Mo((CH3)3CN)2Cl2 adsorbed on Mo(110) precovered with 11.4 H per nm², 1.75 nm² cell by rev-vdW-DF2 → d_min(Mo_ads-Mo_surf) 2.61 Å, nearest surface Mo distance from adsorbate N 2.01 Å, nearest surface Mo distance from adsorbate Cl 2.58 Å, longest C–C bond in the adsorbed species 1.54 Å, d(Mo–N) in the adsorbate 1.93 Å, d(C–N) in the adsorbate 1.48 Å